Simulation summary

| crystal | symmetry | method | reflectivity at 450 nm [%] | reflectivity at 550 nm [%] | reflectivity at 633 nm [%] | reflectivity at 650 nm [%] |
|---|---|---|---|---|---|---|
| ordered Ba₂SeI₀.₅Br₀.₅ | #10 | r2SCAN+rVV10 | 5 | 2 | 8 | 14 |
| TiZr₂MgC | #123 | r2SCAN | 45 | 50 | 48 | 48 |
| iridium (Ir) | #194 | r2SCAN | 72 | 74 | 79 | 79 |
| VMo2 | Cmcm | r2SCAN | 56 | 60 | 60 | 61 |
| ZnPt₁₂Sb₃ | #123 | r2SCAN | 62 | 62 | 56 | 56 |
| Sc₆GeSb₂Te₃ | #12 | r2SCAN | 37 | 38 | 40 | 40 |
| Ga₈Cu₂Ni₃ | #65 | r2SCAN | 55 | 54 | 58 | 59 |
| TiPd4Zn3 | Pmma | r2SCAN | 54 | 57 | 55 | 54 |
| Ni₇ScCa₂P₃ | #119 | r2SCAN | 48 | 49 | 54 | 56 |
| CuAgSn4 | C2/c | r2SCAN | 76 | 78 | 78 | 78 |
| tungsten tetraboride (WB₄) | #194 | r2SCAN | 46 | 52 | 54 | 54 |
| Pt₂CrV | #123 | r2SCAN | 62 | 58 | 55 | 54 |